Formula, Space group, Case, Method, Result
Mn2Cl2BrI, R3m, uniaxial strain ε = -0.5% along [0001], r2SCAN+rVV10, "hole mass (harmonic mean over directions) 0.649 m_e; largest spin moment on one atom 4.536 μB; energy relative to the unstrained cell 0.096 meV/atom; uniaxial stress, positive in tension -0.127 GPa"
Co2Pt3Ni2, R3m, -, GGA-PBEsol, volume 12.8 Å³ per atom
FeAu9Cu2, P4/mmm, fixed FePt9Cu2 cell, r2SCAN meta-GGA, net magnetic moment 0.26 μB per atom
AgCuHgSnS4, I-4, -, r2SCAN meta-GGA, volume 22.9 Å³ per atom